amorphous SiO2 surface bearing 4.1 OH groups per nm², HfCl4 adsorbed on a full inhibitor layer of (3-aminopropyl)triethoxysilane (bound by APTES + H* → SiC7H18NO2* + C2H6O; 1.4 per nm²), less one molecule per cell,, 1.45 nm² supercell
functional: transition-state theory on ωB97M-V//r2SCAN+rVV10
remark: not checked against measurements; one patch of a glass that a learned potential made; the slab has a lower form; with estimated vibrations
Arrhenius E_a for molecular desorption at 250 °C: 1.89 eV
log10 of the rate coefficient for molecular desorption in s⁻¹ at 150 °C: -5.5
log10 of the rate coefficient for molecular desorption in s⁻¹ at 250 °C: -1.2
log10 of the rate coefficient for molecular desorption in s⁻¹ at 350 °C: 1.7

rutile TiO2, (110) film at -3% biaxial strain, space group Imma, the ideal rutile cell's axes a ≤ b, single domain at 0 K and fixed strain
functional: r2SCAN+rVV10 with PBEsol's Born charges and ε∞
remark: this method missed its lab check; functionals give different space groups; undoped rutile TiO2 comes out much too soft
⟨ε_s⟩: 73.6
static out-of-plane permittivity: 76.0
static κ along the a axis: 59.8
static dielectric tensor component ε_bb: 59.8
static permittivity parallel to the c axis: 101

electron-impact ion-pair formation from gas-phase MoO2(OH)2 giving MoO(OH)2⁺ and O⁻
functional: PBE0-D3(BJ)//ωB97X-D3(BJ)
remark: not checked against measurements
0 K thermochemical threshold energy: 12.94 eV

Sc2Ni2Sn (space group P4/mbm), r2SCAN structure
functional: LAK + Boltzmann transport with a constant relaxation time
remark: the same calculation in r2SCAN missed its lab check on Hall coefficients for a constant mean free path; the mean Hall coefficient's sign depends on the scattering that is assumed; so anisotropic that a polycrystal's value can lie far from the mean
low-field ordinary Hall constant at 295 K for a field applied along the a direction (positive if hole-like): 1.83 ×10⁻¹⁰ m³/C
295 K low-field ordinary Hall coefficient (B along c, electrons negative, holes positive): -3.54 ×10⁻¹⁰ m³/C
directional mean of the ordinary Hall coefficient for ω_cτ ≪ 1 at 295 K (R_H < 0 for electrons): 0.041 ×10⁻¹⁰ m³/C

gas-phase reaction AlH(CH3)I → AlH(CH3) + I
functional: r2SCAN-D4//PBE0-D3(BJ)
remark: not checked against measurements
298 K enthalpy of reaction: 348.1 kJ/mol

D011 Al3Ni, orientation-averaged, single crystal, diffuse surface scattering (p = 0)
functional: r2SCAN + a Boltzmann size-effect model
remark: not checked against measurements; its bulk resistivity comes from a calculation that missed its lab check
295 K resistivity of a 5 nm-thick film: 29.2 μΩ cm
295 K resistivity of a 10 nm-thick film: 21.8 μΩ cm
295 K resistivity of a 20 nm-thick film: 17.7 μΩ cm
295 K resistivity of a 50 nm-thick film: 15.2 μΩ cm

gaseous GaMe2(OH), name: hydroxodimethylgallium
functional: ωB97M-V//ωB97X-D3(BJ)
carbon 2p content of the orbital vacated by vertical electron removal: 70 %
oxygen 2p content of the orbital vacated by vertical electron removal: 10 %
gallium 4p content of the orbital vacated by vertical electron removal: 7 %
hydrogen 1s content of the orbital vacated by vertical electron removal: 5 %
RMS radius of the vertically ionized orbital: 2.0 Å

low-density a-InGaZnO4 (ρ = 5.53 g/cm³), defect-free
functional: LAK ΔSCF on r2SCAN geometries
remark: such values missed their lab check; a learned potential made the glass
change in the mean binding-energy difference O 1s less Ga 2p (relative to crystalline β-Ga2O3, mean over 8 quenched samples): -0.24 eV
change in the mean binding-energy difference O 1s less Ga 2p (relative to crystalline β-Ga2O3, lowest of 8 quenched samples): -0.34 eV
change in the mean binding-energy difference O 1s less Ga 2p (relative to crystalline β-Ga2O3, highest of 8 quenched samples): -0.14 eV
1σ spread of the change in the mean binding energy difference (O 1s − Ga 2p) across 8 quenched samples: 0.07 eV
change in the mean binding-energy difference O 1s less In 3d (relative to crystalline In2O3, mean over 8 quenched samples): 0.18 eV
change in the mean binding-energy difference O 1s less In 3d (relative to crystalline In2O3, lowest of 8 quenched samples): 0.02 eV

F on O's site in a stack of amorphous SiO2 between Ru(0001) electrodes with 1.1 more O per nm², 2.4 Å from the electrode's outer plane at interface 1, at a site bonded to 1 Ru + 1 Si, 10.5×10¹³ per cm²
functional: DFT-PBEsol
remark: one site in one model; only its sign was checked against measurements
ΔΦ_B,n (> 0 when the effective work function increases): -0.41 eV

Co–Se pair (neutral atoms, isolated), energies in the center-of-mass system, collision at zero impact parameter, lowest state found
functional: scalar-relativistic PBE0
remark: not checked against measurements
classical turning point at 1000 eV: 0.563 Å
classical turning point at 3000 eV: 0.3925 Å

SiC (space group F-43m), slip by 1/2[1-10] on (111), in the shuffle set, with 2×10²⁰ free electrons per cm³
functional: DFT-r2SCAN
remark: not checked against measurements
γ_us (normal relaxation only): 4147 mJ/m²
fractional slip displacement at the energy maximum, relaxed only along the plane normal: 0.5
maximum restoring stress, relaxation along the plane normal only: 43.49 GPa

unmodified TiN (100) surface, ordered monolayer of the thiol C12H26S (R-SH → RS* + ½ H2, R = dodecyl), packing density 3.2 molecules/nm², 2 per supercell
functional: BEEF-vdW on rev-vdW-DF2 geometries
remark: this kind of calculation missed its lab check; such changes were mostly too negative
overlayer-induced change in work function ΔW: 0.95 eV